Computed values

r2SCAN+rVV10 run on rhombohedral TaBSe (R-3m) finished: layer strain upon isolation from the bulk = 0.0 %, basal spacing of the crystal = 9.88 Å, shortest interlayer contact = 3.75 Å